Calculated properties

Q: What does a collision-limit estimate on r2SCAN-D4//PBE0-D3(BJ) give for the gas-phase reaction [ZnH(OH)]2 → 2 ZnH(OH) (remark: not checked against measurements)?
A: The log10 of the upper limit to the high-pressure-limit rate constant (s⁻¹) at 200 °C is 0.8, the log10 of the upper limit to the high-pressure-limit rate constant (s⁻¹) at 300 °C is 3.7 and the log10 of the upper limit to the high-pressure-limit rate constant (s⁻¹) at 400 °C is 5.7.

Task: estimate the a collision-limit estimate on r2SCAN-D4//PBE0-D3(BJ) result for the gas-phase reaction SnMeF3 → SnF3 + Me (remark: not checked against measurements).
Answer: log10 of the upper limit to the high-pressure-limit rate constant (s⁻¹) at 200 °C -11.8, log10 of the upper limit to the high-pressure-limit rate constant (s⁻¹) at 300 °C -6.6 and log10 of the upper limit to the high-pressure-limit rate constant (s⁻¹) at 400 °C -2.9

Q: What does a collision-limit estimate on r2SCAN-D4//PBE0-D3(BJ) give for the gas-phase reaction GaCl2(Me-amd) → GaCl2 + Me-amd (Me-amd: N,N'-dimethylacetamidinato) (remark: not checked against measurements)?
A: The log10 of the upper limit to the high-pressure-limit rate constant (s⁻¹) at 200 °C is -22.4, the log10 of the upper limit to the high-pressure-limit rate constant (s⁻¹) at 300 °C is -15.1 and the log10 of the upper limit to the high-pressure-limit rate constant (s⁻¹) at 400 °C is -9.9.

Q: What does a collision-limit estimate on ωB97M-V//PBE0-D3(BJ) give for the gas-phase reaction TaF3Cl2 → TaF3Cl + Cl (remark: not checked against measurements)?
A: The log10 of the upper limit to the high-pressure-limit rate constant (s⁻¹) at 200 °C is -26.4, the log10 of the upper limit to the high-pressure-limit rate constant (s⁻¹) at 300 °C is -18.7 and the log10 of the upper limit to the high-pressure-limit rate constant (s⁻¹) at 400 °C is -13.3.

Task: estimate the a collision-limit estimate on r2SCAN-D4//PBE0-D3(BJ) result for the gas-phase reaction GaMe3(py) → GaMe3 + pyridine (py: pyridine) (remark: not checked against measurements).
Answer: log10 of the upper limit to the high-pressure-limit rate constant (s⁻¹) at 200 °C 9.4, log10 of the upper limit to the high-pressure-limit rate constant (s⁻¹) at 300 °C 10.9 and log10 of the upper limit to the high-pressure-limit rate constant (s⁻¹) at 400 °C 11.9

Task: estimate the a collision-limit estimate on ωB97M(2)//PBE0-D3(BJ) result for the gas-phase reaction Zr(MeCp)Me3 → Zr(MeCp)Me2 + Me (remark: not checked against measurements).
Answer: log10 of the upper limit to the high-pressure-limit rate constant (s⁻¹) at 200 °C -15.1, log10 of the upper limit to the high-pressure-limit rate constant (s⁻¹) at 300 °C -9.2 and log10 of the upper limit to the high-pressure-limit rate constant (s⁻¹) at 400 °C -5.2

Q: What does a collision-limit estimate on r2SCAN-D4//PBE0-D3(BJ) give for the gas-phase reaction WCl5(NCO) → WCl5 + NCO (remark: not checked against measurements; spin-orbit coupling is treated only roughly)?
A: The log10 of the upper limit to the high-pressure-limit rate constant (s⁻¹) at 200 °C is -11.1, the log10 of the upper limit to the high-pressure-limit rate constant (s⁻¹) at 300 °C is -5.9 and the log10 of the upper limit to the high-pressure-limit rate constant (s⁻¹) at 400 °C is -2.2.

Q: What does a collision-limit estimate on PBE0-D3(BJ) give for the gas-phase reaction PdCl2(PMe3)2 → PdCl(PMe3)2 + Cl (remark: not checked against measurements)?
A: The log10 of the upper limit to the high-pressure-limit rate constant (s⁻¹) at 200 °C is -21.9, the log10 of the upper limit to the high-pressure-limit rate constant (s⁻¹) at 300 °C is -15.1 and the log10 of the upper limit to the high-pressure-limit rate constant (s⁻¹) at 400 °C is -10.2.

Q: What does a collision-limit estimate on PBE0-D3(BJ) give for the gas-phase reaction Pt(CO)3(CNMe) → Pt(CO)2(CNMe) + CO (CNMe: methyl isocyanide) (remark: not checked against measurements; at the collision or kT/h limit)?
A: The log10 of the upper limit to the high-pressure-limit rate constant (s⁻¹) at 400 °C is 13.1.

Q: What does a collision-limit estimate on PBE0-D3(BJ) give for the gas-phase reaction Y(NHMe)3 → Y(NHMe)2 + NHMe (remark: not checked against measurements)?
A: The log10 of the upper limit to the high-pressure-limit rate constant (s⁻¹) at 200 °C is -20.1, the log10 of the upper limit to the high-pressure-limit rate constant (s⁻¹) at 300 °C is -13.3 and the log10 of the upper limit to the high-pressure-limit rate constant (s⁻¹) at 400 °C is -8.5.

Task: estimate the a collision-limit estimate on ωB97M-V//PBE0-D3(BJ) result for the gas-phase reaction CdF2 → CdF + F (remark: not checked against measurements).
Answer: log10 of the upper limit to the high-pressure-limit rate constant (s⁻¹) at 200 °C -30.9, log10 of the upper limit to the high-pressure-limit rate constant (s⁻¹) at 300 °C -22.5 and log10 of the upper limit to the high-pressure-limit rate constant (s⁻¹) at 400 °C -16.7

Task: estimate the a collision-limit estimate on CCSD(T)//PBE0-D3(BJ) result for the gas-phase reaction Mg(nPr)Cl → MgCl + nPr (remark: not checked against measurements).
Answer: log10 of the upper limit to the high-pressure-limit rate constant (s⁻¹) at 200 °C -8.9, log10 of the upper limit to the high-pressure-limit rate constant (s⁻¹) at 300 °C -4.1 and log10 of the upper limit to the high-pressure-limit rate constant (s⁻¹) at 400 °C -0.8

Task: estimate the a collision-limit estimate on PBE0-D3(BJ) result for the gas-phase reaction P(nPr)3 → P(nPr)2 + nPr (remark: not checked against measurements).
Answer: log10 of the upper limit to the high-pressure-limit rate constant (s⁻¹) at 200 °C -10.8, log10 of the upper limit to the high-pressure-limit rate constant (s⁻¹) at 300 °C -5.3 and log10 of the upper limit to the high-pressure-limit rate constant (s⁻¹) at 400 °C -1.4

Q: What does a collision-limit estimate on ωB97M(2)//PBE0-D3(BJ) give for the gas-phase reaction SiCl2(NMe2)2 → SiCl2(NMe2) + NMe2 (remark: not checked against measurements)?
A: The log10 of the upper limit to the high-pressure-limit rate constant (s⁻¹) at 200 °C is -25.7, the log10 of the upper limit to the high-pressure-limit rate constant (s⁻¹) at 300 °C is -17.7 and the log10 of the upper limit to the high-pressure-limit rate constant (s⁻¹) at 400 °C is -12.0.

Task: estimate the a collision-limit estimate on ωB97M-V//PBE0-D3(BJ) result for the gas-phase reaction ScCl2(OH) → ScCl2 + OH (remark: not checked against measurements).
Answer: log10 of the upper limit to the high-pressure-limit rate constant (s⁻¹) at 200 °C -40.9, log10 of the upper limit to the high-pressure-limit rate constant (s⁻¹) at 300 °C -30.7 and log10 of the upper limit to the high-pressure-limit rate constant (s⁻¹) at 400 °C -23.6

Q: What does a collision-limit estimate on PBE0-D3(BJ) give for the gas-phase reaction BiMe2(nPr) → BiMe2 + nPr (remark: not checked against measurements)?
A: The log10 of the upper limit to the high-pressure-limit rate constant (s⁻¹) at 200 °C is -2.3, the log10 of the upper limit to the high-pressure-limit rate constant (s⁻¹) at 300 °C is 1.5 and the log10 of the upper limit to the high-pressure-limit rate constant (s⁻¹) at 400 °C is 4.2.